Relaxed structures from a DFT study of an ordered monolayer of the carboxylic acid C7H5F9O2 (R-COOH → RCOO* + H*, R = 1H,1H,2H,2H-perfluorohexyl, H* on a surface anion) on bare monoclinic HfO2(001)

They can include metastable forms, forms that only their symmetry keeps from distorting, and reference structures, such as a clean host or a free molecule. Many lattices were held, and may come from another functional. Learned potentials proposed many of the starting structures, and made any amorphous part.

A slab (7 C, 9 F, 5 H, 8 Hf and 18 O atoms), relaxed in rev-vdW-DF2 with the first 6 atoms held:
47
Lattice="5.0895 0 0 0 5.1842 0 0 0 42" pbc="T T F"
O 4.043 3.686 1
O 1.29 1.035 1.263
Hf 2.806 4.949 1.895
Hf 0.106 2.399 2.099
O 1.55 3.67 2.667
O 3.633 1.3 2.998
O 3.936 3.966 3.575
O 0.866 1.607 4.005
Hf 2.474 2.812 4.464
Hf 4.746 0.222 4.828
O 1.248 4.188 5.283
O 3.178 1.306 5.75
O 3.605 3.849 6.158
O 0.427 0.959 6.691
Hf 2.073 4.959 7.105
Hf 4.306 2.376 7.469
O 0.864 3.534 7.91
O 2.763 1.312 8.389
O 3.187 3.963 8.788
O 5.086 1.594 9.324
Hf 1.639 2.747 9.746
Hf 3.946 0.176 10.126
O 0.484 4.205 10.564
H 1.441 0.224 10.877
O 2.14 0.964 10.886
O 3.125 3.365 11.319
O 4.372 1.56 11.924
C 3.916 2.715 12.136
H 4.839 4.35 13.09
C 4.272 3.453 13.399
H 3.334 3.826 13.843
H 0.886 2.202 13.944
C 5.068 2.625 14.404
H 4.469 1.784 14.785
F 1.315 4.451 15.151
C 0.391 3.498 15.573
F 4.395 4.198 16.054
F 2.19 2.141 16.28
C 1.026 2.701 16.753
F 0.168 1.687 17.084
F 2.238 4.492 17.753
C 1.343 3.507 18.054
F 0.196 4.08 18.522
F 3.054 2.007 18.86
C 1.938 2.669 19.235
F 1.034 1.776 19.693
F 2.255 3.518 20.238

A slab (7 C, 9 F, 5 H, 8 Hf and 18 O atoms), relaxed in rev-vdW-DF2 with the first 6 atoms held:
47
Lattice="5.0895 0 0 0 5.1842 0 0 0 42" pbc="T T F"
O 4.043 3.686 1
O 1.29 1.035 1.263
Hf 2.806 4.949 1.895
Hf 0.106 2.399 2.099
O 1.55 3.67 2.667
O 3.633 1.3 2.998
O 3.935 3.965 3.577
O 0.868 1.604 4.002
Hf 2.473 2.812 4.465
Hf 4.746 0.223 4.827
O 1.246 4.185 5.284
O 3.18 1.307 5.751
O 3.603 3.85 6.163
O 0.434 0.964 6.682
Hf 2.069 4.955 7.108
Hf 4.306 2.371 7.469
O 0.859 3.535 7.917
O 2.766 1.301 8.393
O 3.185 3.948 8.799
O 0.009 1.57 9.307
Hf 1.635 2.74 9.749
Hf 3.947 0.17 10.129
O 0.475 4.187 10.575
H 1.439 0.223 10.895
O 2.136 0.961 10.895
O 3.108 3.373 11.346
O 4.387 1.57 11.876
C 3.949 2.727 12.115
H 1.206 2.462 13.093
H 4.338 4.514 13.229
C 4.37 3.427 13.383
C 0.658 2.98 13.895
H 3.582 3.203 14.123
H 1.254 3.855 14.2
F 4.693 1.082 14.915
F 1.81 1.276 15.073
C 0.628 2 15.057
C 0.48 2.691 16.447
F 4.546 3.602 16.355
F 1.643 3.377 16.681
F 3.998 1.288 17.555
F 1.056 0.716 17.654
C 0.184 1.766 17.668
C 0.303 2.453 19.067
F 4.615 3.558 19.128
F 1.582 2.8 19.332
F 4.981 1.578 20.012

A slab (7 C, 9 F, 5 H, 8 Hf and 18 O atoms), relaxed in rev-vdW-DF2 with the first 6 atoms held:
47
Lattice="5.0895 0 0 0 5.1842 0 0 0 42" pbc="T T F"
O 4.043 3.686 1
O 1.29 1.035 1.263
Hf 2.806 4.949 1.895
Hf 0.106 2.399 2.099
O 1.55 3.67 2.667
O 3.633 1.3 2.998
O 3.937 3.965 3.575
O 0.866 1.607 4.005
Hf 2.477 2.81 4.463
Hf 4.748 0.22 4.828
O 1.252 4.187 5.279
O 3.18 1.304 5.751
O 3.608 3.847 6.159
O 0.429 0.952 6.689
Hf 2.073 4.952 7.104
Hf 4.308 2.37 7.468
O 0.87 3.523 7.901
O 2.771 1.296 8.394
O 3.187 3.947 8.798
O 0.002 1.593 9.314
Hf 1.637 2.751 9.75
Hf 3.937 0.187 10.121
O 0.482 4.211 10.54
H 1.432 0.237 10.864
O 2.132 0.974 10.888
O 3.116 3.396 11.369
O 4.372 1.567 11.876
C 3.964 2.736 12.118
H 5.032 4.348 12.967
C 4.517 3.443 13.329
H 0.173 2.78 13.788
H 2.687 4.501 13.924
C 3.456 3.846 14.366
H 2.961 2.96 14.797
F 4.679 0.606 14.99
C 4.157 4.601 15.483
F 0.136 3.86 15.943
F 2.299 0.653 16.258
C 3.257 4.957 16.703
F 2.64 3.811 17.123
F 4.573 1.575 17.528
C 3.981 0.411 17.93
F 4.941 4.736 18.382
F 2.066 1.576 18.822
C 3.074 0.744 19.161
F 2.555 4.798 19.689
F 3.837 1.35 20.098

A slab (7 C, 9 F, 5 H, 8 Hf and 18 O atoms), relaxed in rev-vdW-DF2 with the first 6 atoms held:
47
Lattice="5.0895 0 0 0 5.1842 0 0 0 42" pbc="T T F"
O 4.043 3.686 1
O 1.29 1.035 1.263
Hf 2.806 4.949 1.895
Hf 0.106 2.399 2.099
O 1.55 3.67 2.667
O 3.633 1.3 2.998
O 3.941 3.972 3.567
O 0.851 1.622 4.028
Hf 2.489 2.802 4.455
Hf 4.746 0.212 4.837
O 1.275 4.208 5.255
O 3.168 1.287 5.748
O 3.625 3.816 6.133
O 0.388 0.896 6.758
Hf 2.085 4.938 7.077
Hf 4.323 2.391 7.49
O 0.916 3.466 7.848
O 2.754 1.296 8.381
O 3.22 3.964 8.736
O 5.001 1.763 9.49
Hf 1.687 2.72 9.743
Hf 3.813 0.231 10.088
O 0.572 4.371 10.465
H 1.183 5.101 10.819
O 2.25 1.168 10.892
O 3.021 3.695 11.25
C 3.37 4.094 12.45
O 4.055 5.141 12.525
H 2.036 2.696 13.302
C 2.928 3.26 13.614
H 3.717 2.506 13.797
H 1.979 4.928 14.654
C 2.666 4.093 14.871
H 3.597 4.521 15.271
F 0.818 2.717 15.482
C 2.028 3.228 15.94
F 2.831 2.143 16.222
F 0.827 4.987 16.956
C 1.738 4.003 17.262
F 2.902 4.6 17.663
F 5.087 2.599 18.086
C 1.178 3.174 18.461
F 2.07 2.191 18.782
F 0.038 4.996 19.555
C 0.909 3.987 19.772
F 2.057 4.496 20.267
F 0.377 3.147 20.689

A slab (14 C, 18 F, 10 H, 24 Hf and 52 O atoms), relaxed in rev-vdW-DF2 with the first 18 atoms held:
118
Lattice="-10.179 5.1842 0 -5.0895 -5.1842 0 0 0 42" pbc="T T F"
O -11.226 -1.498 1
O -6.136 -1.498 1
O -11.226 3.686 1
O -13.978 1.035 1.263
O -8.889 1.035 1.263
O -3.799 1.035 1.263
Hf -12.462 -0.235 1.895
Hf -7.373 -0.235 1.895
Hf -2.283 -0.235 1.895
Hf -4.983 -2.785 2.099
Hf -10.072 2.399 2.099
Hf -4.983 2.399 2.099
O -8.629 -1.515 2.667
O -3.539 -1.515 2.667
O -8.629 3.67 2.667
O -6.546 -3.885 2.998
O -11.635 1.299 2.998
O -6.546 1.299 2.998
O -11.337 -1.215 3.559
O -6.243 -1.233 3.586
O -11.343 3.969 3.588
O -4.208 -3.614 3.988
O -9.301 1.598 3.965
O -4.198 1.57 3.989
Hf -7.707 2.811 4.449
Hf -7.702 -2.384 4.479
Hf -2.609 -2.403 4.471
Hf -5.437 -4.962 4.847
Hf -10.525 0.242 4.812
Hf -5.412 0.205 4.821
O -8.943 -1 5.271
O -8.973 4.139 5.343
O -3.891 -1.11 5.365
O -6.96 1.296 5.682
O -7.005 -3.907 5.758
O -12.095 1.29 5.753
O -11.669 -1.33 6.104
O -6.597 -1.361 6.198
O -1.482 -1.345 6.168
O -9.698 1.065 6.599
O -4.62 -4.145 6.695
O -4.619 0.973 6.652
Hf -3.048 -0.299 7.118
Hf -13.196 -0.242 7.11
Hf -8.098 -0.161 7.057
Hf -5.809 2.429 7.408
Hf -5.9 -2.836 7.544
Hf -10.92 2.415 7.543
O -9.334 -1.496 7.909
O -9.341 3.661 8.115
O -4.494 -1.398 8.182
O -7.372 1.37 8.243
O -7.488 -3.919 8.348
O -12.504 1.261 8.409
O -11.959 -1.3 8.677
O -1.927 -1.352 8.753
O -6.977 -1.243 8.905
O -9.998 1.498 9.219
O -4.989 1.677 9.304
O -5.13 -3.698 9.386
Hf -8.325 2.573 9.681
Hf -8.658 -2.142 9.82
Hf -3.404 -2.61 9.882
Hf -5.563 -0.114 9.91
Hf -11.312 0.167 10.047
Hf -1.682 0.353 10.094
O -3.647 -0.609 10.483
O -9.754 -0.857 10.79
O -7.166 1.103 10.773
O -7.617 -3.333 11.024
O -12.79 -1.053 10.973
O -12.276 1.637 11.002
O -10.811 4.327 11.4
O -9.532 2.5 11.605
H -7.486 0.828 11.653
O -4.601 -2.767 11.77
O -6.008 -0.996 11.797
H -13.198 -0.79 11.815
C -10.392 3.301 12.059
C -5.514 -2.081 12.303
H -7.18 -2.68 13.445
H -11.697 2.336 13.401
C -10.91 3.108 13.467
C -6.099 -2.557 13.614
F -13.827 -0.507 13.719
H -5.67 -3.541 13.848
H -1.209 -1.148 13.809
F -11.161 -0.302 13.823
F -7.015 2.394 13.892
H -9.286 1.78 13.95
F -3.753 -0.734 14.153
C -9.807 2.628 14.415
H -6.289 -0.587 14.541
F -9.5 -2.413 14.685
C -8.801 3.725 14.742
C -5.891 -1.585 14.781
C -11.32 -0.884 15.049
C -7.343 3.206 14.951
C -4.428 -1.432 15.144
F -3.811 -2.663 15.256
F -9.019 -0.386 15.378
H -10.229 2.285 15.37
C -9.912 -1.406 15.486
H -6.425 -1.958 15.669
F -11.693 0.078 15.946
F -9.178 4.417 15.87
F -2.428 0.825 15.962
F -7.326 2.447 16.091
F -1.882 -1.256 16.514
C -4.206 -0.677 16.489
F -4.998 0.442 16.492
F -9.915 -1.824 16.767
C -2.739 -0.226 16.784
F -4.625 -1.494 17.508
F -6.31 -4.402 18.302
C -2.459 0.237 18.251
F -3.359 1.171 18.636
F -2.509 -0.805 19.105

A slab (14 C, 18 F, 10 H, 24 Hf and 52 O atoms), relaxed in rev-vdW-DF2 with the first 18 atoms held:
118
Lattice="-10.179 5.1842 0 -5.0895 -5.1842 0 0 0 42" pbc="T T F"
O -11.226 -1.498 1
O -6.136 -1.498 1
O -11.226 3.686 1
O -13.978 1.035 1.263
O -8.889 1.035 1.263
O -3.799 1.035 1.263
Hf -12.462 -0.235 1.895
Hf -7.373 -0.235 1.895
Hf -2.283 -0.235 1.895
Hf -4.983 -2.785 2.099
Hf -10.072 2.399 2.099
Hf -4.983 2.399 2.099
O -8.629 -1.515 2.667
O -3.539 -1.515 2.667
O -8.629 3.67 2.667
O -6.546 -3.885 2.998
O -11.635 1.299 2.998
O -6.546 1.299 2.998
O -11.336 -1.216 3.557
O -6.241 -1.233 3.587
O -11.344 3.97 3.589
O -4.211 -3.612 3.992
O -9.299 1.596 3.962
O -4.197 1.569 3.991
Hf -7.704 2.809 4.446
Hf -7.7 -2.386 4.479
Hf -2.61 -2.403 4.47
Hf -5.44 -4.962 4.85
Hf -10.524 0.242 4.809
Hf -5.406 0.201 4.823
O -8.943 -1.004 5.27
O -8.973 4.141 5.336
O -3.886 -1.11 5.369
O -12.096 1.289 5.75
O -6.955 1.295 5.681
O -7.01 -3.909 5.767
O -11.668 -1.33 6.098
O -6.595 -1.369 6.197
O -1.48 -1.344 6.172
O -9.694 1.068 6.591
O -4.629 -4.152 6.706
O -4.617 0.966 6.662
Hf -3.04 -0.301 7.127
Hf -13.2 -0.244 7.102
Hf -8.096 -0.162 7.052
Hf -5.801 2.434 7.404
Hf -10.923 2.412 7.539
Hf -5.911 -2.843 7.552
O -9.338 -1.483 7.913
O -9.344 3.657 8.107
O -4.493 -1.409 8.178
O -7.35 1.355 8.248
O -7.48 -3.932 8.37
O -12.514 1.26 8.396
O -11.969 -1.308 8.664
O -1.918 -1.359 8.771
O -6.982 -1.25 8.884
O -9.997 1.487 9.203
O -4.976 1.704 9.298
O -5.136 -3.692 9.43
Hf -8.332 2.572 9.675
Hf -8.652 -2.132 9.831
Hf -3.419 -2.6 9.885
Hf -5.572 -0.094 9.859
Hf -11.323 0.159 10.015
Hf -1.688 0.347 10.138
O -3.66 -0.595 10.467
O -9.765 -0.846 10.782
O -7.168 1.124 10.756
O -7.616 -3.327 11.045
O -12.814 -1.041 10.955
O -12.279 1.631 10.968
O -9.57 2.518 11.55
O -10.93 4.304 11.551
O -6.004 -0.965 11.708
H -7.403 0.898 11.676
H -13.228 -0.779 11.795
O -4.567 -2.7 11.882
C -10.521 3.176 12.049
C -5.457 -1.944 12.355
H -10.353 0.732 12.856
H -12.252 2.738 13.182
C -11.163 2.7 13.336
F -11.04 -1.596 13.476
H -6.644 -4.131 13.635
F -12.894 0.369 13.658
C -10.687 1.297 13.741
C -5.931 -2.085 13.78
H -6.917 -1.606 13.852
H -10.92 3.437 14.118
F -7.117 1.251 14.19
H -4.987 -3.985 14.292
C -5.987 -3.527 14.284
H -5.234 -1.491 14.402
C -11.739 0.461 14.433
H -9.821 1.354 14.416
C -11.245 -0.999 14.696
F -8.391 3.405 15.099
F -10.042 -0.934 15.349
C -6.77 1.728 15.417
C -7.096 3.257 15.528
F -2.542 -0.473 15.554
F -12.131 1.011 15.637
F -5.46 1.485 15.619
C -6.555 -3.549 15.689
F -7.813 -2.978 15.707
F -10.569 4.75 16.115
C -1.594 0.205 16.288
F -7.492 1.057 16.34
F -5.765 -2.806 16.546
F -12.118 -1.576 16.839
F -3.484 -1.768 17.747
C -1.969 0.103 17.8
F -11.521 2.971 17.97
F -3.047 0.9 18.058
C -2.326 -1.34 18.292
F -5.999 -4.652 18.544
F -2.464 -1.319 19.635

A slab (14 C, 18 F, 10 H, 24 Hf and 52 O atoms), relaxed in rev-vdW-DF2 with the first 18 atoms held:
118
Lattice="-10.179 5.1842 0 -5.0895 -5.1842 0 0 0 42" pbc="T T F"
O -11.226 -1.498 1
O -6.136 -1.498 1
O -11.226 3.686 1
O -13.978 1.035 1.263
O -8.889 1.035 1.263
O -3.799 1.035 1.263
Hf -12.462 -0.235 1.895
Hf -7.373 -0.235 1.895
Hf -2.283 -0.235 1.895
Hf -4.983 -2.785 2.099
Hf -10.072 2.399 2.099
Hf -4.983 2.399 2.099
O -8.629 -1.515 2.667
O -3.539 -1.515 2.667
O -8.629 3.67 2.667
O -6.546 -3.885 2.998
O -11.635 1.299 2.998
O -6.546 1.299 2.998
O -11.334 -1.215 3.568
O -6.251 -1.215 3.586
O -11.329 3.962 3.574
O -4.216 -3.595 4.004
O -9.3 1.592 3.982
O -4.23 1.616 4.005
Hf -7.712 -2.367 4.473
Hf -2.605 -2.39 4.457
Hf -7.694 2.798 4.46
Hf -5.435 -4.968 4.836
Hf -10.515 0.224 4.828
Hf -5.434 0.232 4.827
O -3.841 -0.995 5.246
O -8.932 -0.995 5.307
O -8.952 4.139 5.311
O -7.002 -3.884 5.734
O -12.091 1.286 5.747
O -7 1.296 5.75
O -11.646 -1.353 6.133
O -1.489 -1.354 6.154
O -6.588 -1.348 6.189
O -4.676 -4.238 6.705
O -9.705 1.036 6.65
O -4.661 0.957 6.69
Hf -13.195 -0.261 7.087
Hf -3.053 -0.276 7.071
Hf -8.082 -0.174 7.113
Hf -5.913 -2.831 7.474
Hf -10.947 2.385 7.5
Hf -5.815 2.418 7.52
O -4.267 -1.699 7.836
O -9.301 -1.528 7.969
O -9.393 3.658 8.05
O -7.466 -3.919 8.331
O -12.509 1.249 8.362
O -7.403 1.332 8.416
O -12.019 -1.292 8.7
O -1.932 -1.285 8.799
O -6.91 -1.217 8.912
O -10.114 1.554 9.272
O -4.973 1.667 9.35
O -5.131 -3.659 9.465
Hf -3.442 -2.519 9.684
Hf -8.486 2.674 9.697
Hf -8.633 -2.138 9.92
Hf -1.56 0.376 10.03
Hf -11.446 0.215 10.078
Hf -5.903 0.115 10.187
O -4.233 -0.908 10.511
O -9.946 -0.928 10.73
O -13.168 -0.804 10.837
O -7.798 -3.628 11.006
O -7.209 1.626 10.965
O -12.463 1.738 10.976
O -10.867 4.337 11.449
O -7.295 -1.114 11.545
H -13.711 -0.363 11.512
O -9.676 2.464 11.718
H -7.182 1.834 11.916
C -10.568 3.253 12.108
O -5.738 0.125 12.458
C -6.615 -0.786 12.592
F -11.388 -0.042 13.014
H -7.794 -3.221 13.13
H -2.178 -2.046 13.215
C -11.278 3.113 13.43
C -6.748 -1.469 13.921
C -7.792 -2.585 14.033
F -13.101 1.031 13.967
H -11.063 4.045 13.978
H -5.738 -1.871 14.119
C -11.771 0.696 14.127
H -9.862 1.604 14.123
H -8.807 -2.18 14.161
C -10.899 1.919 14.308
F -6.429 2.732 14.314
F -8.435 3.659 14.395
F -3.463 -0.201 14.473
H -6.9 -0.687 14.683
F -6.197 -4.031 15.043
C -7.259 3.498 15.08
C -7.44 -3.433 15.236
C -11.688 -0.292 15.327
H -10.974 2.217 15.366
F -10.365 -0.506 15.628
C -3.351 0.61 15.571
F -4.576 1.177 15.814
F -7.877 1.412 16.042
F -4.071 -2.308 16.091
F -7.328 -2.647 16.37
F -12.284 0.289 16.415
C -7.596 2.697 16.382
F -1.774 -0.887 16.585
C -2.987 -0.284 16.803
F -8.683 3.218 16.992
C -3.999 -1.432 17.122
F -6.558 2.703 17.239
F -5.23 -0.94 17.373
F -2.898 0.489 17.921
F -3.566 -2.098 18.215

A slab (14 C, 18 F, 10 H, 24 Hf and 52 O atoms), relaxed in rev-vdW-DF2 with the first 18 atoms held:
118
Lattice="-10.179 5.1842 0 -5.0895 -5.1842 0 0 0 42" pbc="T T F"
O -11.226 -1.498 1
O -6.136 -1.498 1
O -11.226 3.686 1
O -13.978 1.035 1.263
O -8.889 1.035 1.263
O -3.799 1.035 1.263
Hf -12.462 -0.235 1.895
Hf -7.373 -0.235 1.895
Hf -2.283 -0.235 1.895
Hf -4.983 -2.785 2.099
Hf -10.072 2.399 2.099
Hf -4.983 2.399 2.099
O -8.629 -1.515 2.667
O -3.539 -1.515 2.667
O -8.629 3.67 2.667
O -6.546 -3.885 2.998
O -11.635 1.299 2.998
O -6.546 1.299 2.998
O -11.329 -1.209 3.555
O -6.239 -1.219 3.587
O -11.339 3.959 3.584
O -4.229 -3.588 4.009
O -9.305 1.608 3.982
O -4.23 1.615 4.035
Hf -7.694 2.809 4.44
Hf -7.697 -2.374 4.479
Hf -2.611 -2.392 4.471
Hf -5.442 -4.974 4.841
Hf -10.525 0.242 4.813
Hf -5.416 0.204 4.838
O -8.912 -0.961 5.258
O -3.833 -1.011 5.293
O -8.941 4.156 5.294
O -12.11 1.28 5.74
O -6.976 1.301 5.709
O -7.013 -3.896 5.761
O -11.641 -1.343 6.102
O -6.583 -1.365 6.196
O -1.483 -1.362 6.186
O -4.678 -4.255 6.696
O -9.729 1.029 6.653
O -4.698 0.886 6.776
Hf -8.081 -0.143 7.048
Hf -13.173 -0.214 7.07
Hf -3.061 -0.336 7.151
Hf -5.816 2.438 7.439
Hf -5.914 -2.887 7.495
Hf -10.919 2.427 7.568
O -4.25 -1.794 7.883
O -9.271 -1.553 7.87
O -9.304 3.634 8.022
O -7.38 1.374 8.296
O -7.54 -3.905 8.381
O -12.485 1.268 8.401
O -11.987 -1.223 8.664
O -1.886 -1.32 8.828
O -6.876 -1.21 8.921
O -10.008 1.584 9.326
O -5.16 -3.732 9.405
O -5.163 1.865 9.465
Hf -8.33 2.701 9.669
Hf -3.497 -2.548 9.816
Hf -8.629 -2.161 9.796
Hf -5.856 0.1 10.084
Hf -11.318 0.21 10.054
Hf -1.643 0.366 10.106
O -3.936 -0.543 10.203
O -9.574 -0.71 10.718
O -9.948 3.885 10.797
O -7.599 1.11 10.911
O -12.361 1.624 10.949
O -7.624 -3.332 11.021
O -12.378 -1.325 11.121
H -8.324 0.421 11.057
O -4.592 -2.614 11.791
O -6.038 -0.874 11.918
C -10.635 3.75 11.874
O -1.474 -0.673 12.035
H -12.435 -1.417 12.087
C -5.404 -1.886 12.424
H -9.731 1.919 12.47
C -10.246 2.77 12.943
H -12.318 2.177 13.108
H -6.97 -3.913 13.44
F -10.811 0.025 13.486
H -9.496 3.269 13.583
H -7.856 -2.395 13.693
C -11.452 2.309 13.774
C -5.685 -2.187 13.874
C -6.993 -2.986 14.033
H -4.842 -2.761 14.281
F -13.458 0.369 14.327
H -5.773 -1.232 14.413
C -11.167 0.983 14.436
H -11.707 3.043 14.554
F -7.19 3.253 14.734
F -3.245 -0.235 15.183
C -12.392 0.404 15.204
F -4.449 1.629 15.154
F -10.105 1.079 15.31
C -7.188 -3.358 15.485
C -12.227 -1.04 15.782
C -3.392 1.005 15.765
F -6.117 -4.115 15.931
F -12.707 1.263 16.219
F -7.246 -2.229 16.279
F -9.473 3.892 16.273
F -11.023 -1.166 16.399
C -8.238 3.711 16.806
F -6.016 0.162 16.885
F -8.074 2.402 17.091
F -4.55 -1.452 17.218
C -3.749 0.816 17.277
C -4.902 -0.194 17.567
F -4.143 2.017 17.791
F -13.236 -0.765 17.948
F -2.647 0.379 17.954
F -5.177 -0.176 18.888

A slab (14 C, 18 F, 10 H, 24 Hf and 52 O atoms), relaxed in rev-vdW-DF2 with the first 18 atoms held:
118
Lattice="-10.179 5.1842 0 -5.0895 -5.1842 0 0 0 42" pbc="T T F"
O -11.226 -1.498 1
O -6.136 -1.498 1
O -11.226 3.686 1
O -13.978 1.035 1.263
O -8.889 1.035 1.263
O -3.799 1.035 1.263
Hf -12.462 -0.235 1.895
Hf -7.373 -0.235 1.895
Hf -2.283 -0.235 1.895
Hf -4.983 -2.785 2.099
Hf -10.072 2.399 2.099
Hf -4.983 2.399 2.099
O -8.629 -1.515 2.667
O -3.539 -1.515 2.667
O -8.629 3.67 2.667
O -6.546 -3.885 2.998
O -11.635 1.299 2.998
O -6.546 1.299 2.998
O -11.324 -1.225 3.572
O -6.248 -1.216 3.592
O -11.335 3.975 3.57
O -4.236 -3.56 4.01
O -9.31 1.603 4.013
O -4.223 1.599 4.003
Hf -7.698 -2.392 4.471
Hf -2.618 -2.369 4.453
Hf -7.69 2.802 4.463
Hf -5.447 -4.947 4.826
Hf -10.51 0.207 4.83
Hf -5.425 0.218 4.839
O -8.907 4.23 5.228
O -8.929 -1.031 5.308
O -3.843 -1.004 5.294
O -7.014 -3.891 5.74
O -12.085 1.302 5.73
O -6.992 1.287 5.746
O -1.485 -1.338 6.135
O -11.654 -1.358 6.158
O -6.56 -1.359 6.21
O -4.684 -4.228 6.726
O -9.761 0.932 6.698
O -4.633 0.966 6.708
Hf -8.104 -0.254 7.115
Hf -13.213 -0.237 7.055
Hf -3.001 -0.239 7.118
Hf -10.983 2.378 7.42
Hf -5.829 2.371 7.5
Hf -5.836 -2.781 7.557
O -9.322 3.501 7.772
O -4.165 -1.682 7.947
O -9.368 -1.559 8.008
O -12.52 1.286 8.347
O -7.343 -3.937 8.389
O -7.408 1.276 8.361
O -12.098 -1.279 8.774
O -1.83 -1.28 8.805
O -7.008 -1.228 8.885
O -10.187 1.628 9.332
O -5.062 1.629 9.374
O -5.066 -3.489 9.527
Hf -8.539 2.704 9.62
Hf -3.303 -2.527 9.799
Hf -8.611 -2.309 9.928
Hf -11.288 0.134 9.99
Hf -1.294 0.283 10.115
Hf -6.323 0.297 10.17
O -4.49 -0.917 10.541
O -9.501 4.308 10.492
O -9.943 -1.066 10.759
H -14.005 -0.182 10.915
O -12.745 1.064 10.936
O -2.779 1.292 10.922
O -7.592 1.637 10.932
H -3.94 -0.268 11.052
O -2.027 -1.46 11.386
O -7.327 -1.256 11.498
C -1.337 -1.065 12.43
O -0.833 0.088 12.383
O -5.946 0.175 12.417
C -6.727 -0.808 12.564
H -12.82 1.832 12.928
H -7.584 -3.377 13.172
H -10.288 2.662 13.198
F -10.8 0.328 13.488
C -11.211 3.171 13.545
F -13.25 -0.727 13.671
C -12.297 2.134 13.849
H -8.878 -2.383 13.877
C -6.904 -1.435 13.912
C -7.818 -2.664 13.977
H -5.885 -1.691 14.25
C -11.672 0.885 14.416
H -10.926 3.755 14.429
F -3.374 -0.232 14.523
H -2.851 -2.661 14.568
H -7.247 -0.638 14.594
F -8.179 1.944 14.661
C -12.695 -0.215 14.819
F -10.953 -1.826 15.055
C -7.606 -3.341 15.314
F -6.299 -3.801 15.413
F -10.921 1.168 15.542
F -13.695 0.368 15.552
C -3.415 0.611 15.613
C -12.097 -1.388 15.659
F -4.708 1.019 15.768
C -7.95 2.568 15.841
F -7.799 -2.438 16.345
F -4.547 -1.977 16.42
F -9.125 2.972 16.372
F -1.915 -1 16.56
F -7.375 1.68 16.682
F -11.795 -0.938 16.91
C -2.995 -0.219 16.879
C -4.098 -1.18 17.424
F -5.139 -0.5 17.944
F -2.646 0.615 17.896
F -3.567 -1.962 18.388

A slab (7 C, 9 F, 5 H, 16 Hf and 34 O atoms), relaxed in rev-vdW-DF2 with the first 12 atoms held:
71
Lattice="10.179 0 0 0 5.1842 0 0 0 42" pbc="T T F"
O 4.043 3.686 1
O 9.132 3.686 1
O 1.29 1.035 1.263
O 6.38 1.035 1.263
Hf 2.806 4.949 1.895
Hf 7.896 4.949 1.895
Hf 0.106 2.399 2.099
Hf 5.196 2.399 2.099
O 1.55 3.67 2.667
O 6.64 3.67 2.667
O 3.633 1.3 2.998
O 8.723 1.3 2.998
O 3.936 3.962 3.595
O 9.015 3.962 3.573
O 0.871 1.609 3.979
O 5.978 1.569 3.985
Hf 2.468 2.808 4.472
Hf 7.557 2.81 4.469
Hf 4.746 0.23 4.833
Hf 9.836 0.231 4.811
O 1.266 4.21 5.263
O 6.268 4.107 5.365
O 3.202 1.306 5.726
O 8.272 1.31 5.752
O 8.666 3.857 6.134
O 3.605 3.863 6.227
O 0.475 1.024 6.605
O 5.573 1.039 6.669
Hf 7.132 4.908 7.143
Hf 2.065 5.012 7.087
Hf 9.377 2.362 7.439
Hf 4.408 2.433 7.507
O 0.792 3.631 7.833
O 5.867 3.698 8.16
O 2.806 1.41 8.335
O 7.852 1.213 8.408
O 8.35 3.799 8.734
O 3.073 4.086 8.94
O 0.102 1.536 9.2
O 5.218 1.521 9.359
Hf 1.474 2.907 9.701
Hf 6.913 2.634 9.911
Hf 9.043 0.139 10.033
Hf 3.695 0.519 10.065
O 0.454 4.267 10.674
O 7.34 4.385 10.934
O 8.156 1.633 11.005
O 2.56 1.79 10.981
O 4.392 4.504 11.589
O 5.516 2.577 11.726
H 6.953 4.792 11.727
C 4.654 3.376 12.176
H 2.015 3.483 12.554
F 10.002 2.518 13.221
C 3.929 3.069 13.464
C 2.527 3.687 13.504
H 3.896 1.977 13.571
H 2.558 4.779 13.63
F 10.127 4.633 13.896
F 7.448 3.834 14.116
F 7.674 1.651 14.304
C 0.134 3.329 14.281
H 4.557 3.455 14.289
C 1.648 3.123 14.603
F 1.847 1.76 14.757
C 7.827 2.825 14.947
C 9.302 3.03 15.433
F 1.924 3.703 15.826
F 6.999 2.834 16.019
F 9.665 1.893 16.097
F 9.307 4.073 16.31

A slab (7 C, 9 F, 5 H, 16 Hf and 34 O atoms), relaxed in rev-vdW-DF2 with the first 12 atoms held:
71
Lattice="5.0895 0 0 0 10.3684 0 0 0 42" pbc="T T F"
O 4.043 3.686 1
O 4.043 8.87 1
O 1.29 1.035 1.263
O 1.29 6.219 1.263
Hf 2.806 4.949 1.895
Hf 2.806 10.133 1.895
Hf 0.106 2.399 2.099
Hf 0.106 7.583 2.099
O 1.55 3.67 2.667
O 1.55 8.854 2.667
O 3.633 1.3 2.998
O 3.633 6.484 2.998
O 3.928 3.966 3.587
O 3.926 9.145 3.588
O 0.887 1.583 3.954
O 0.88 6.768 4
Hf 2.471 2.796 4.466
Hf 2.467 7.995 4.477
Hf 4.75 0.241 4.807
Hf 4.744 5.409 4.836
O 1.214 4.14 5.328
O 1.213 9.336 5.309
O 3.197 1.292 5.708
O 3.187 6.49 5.762
O 3.61 3.857 6.164
O 3.563 9.019 6.204
O 0.521 1.071 6.571
O 0.445 6.175 6.698
Hf 2.068 4.929 7.117
Hf 2.038 10.16 7.095
Hf 4.423 2.453 7.479
Hf 4.272 7.534 7.506
O 0.683 8.878 7.974
O 0.934 3.605 8.067
O 2.929 1.274 8.314
O 2.708 6.431 8.406
O 3.397 3.841 8.852
O 3.083 9.082 8.856
O 0.306 1.43 9.152
O 0.006 6.725 9.388
Hf 1.877 2.572 9.794
Hf 1.47 8.05 9.814
Hf 4.126 0.142 9.924
Hf 3.601 5.574 10.164
O 1.995 4.401 10.804
O 0.391 9.357 10.796
O 2.933 1.31 10.933
O 2.647 7.038 11.036
H 1.274 4.745 11.372
O 0.439 2.494 11.544
O 4.627 4.542 11.713
C 4.768 3.307 12.127
H 4.633 0.875 12.953
H 2.93 3.087 13.109
C 3.99 2.904 13.35
F 1.515 9.589 13.624
F 4.483 8.904 13.679
C 4.188 1.446 13.778
F 1.011 6.851 13.947
H 3.226 0.981 14.019
H 4.232 3.623 14.153
C 0.513 9.122 14.434
F 1.263 1.814 14.693
C 0.002 1.298 14.973
C 0.967 7.73 14.981
F 2.194 7.794 15.535
C 0.184 10.205 15.51
F 0.091 7.266 15.9
F 4.623 2.025 16.05
F 4.105 9.843 16.121
F 1.183 10.203 16.444
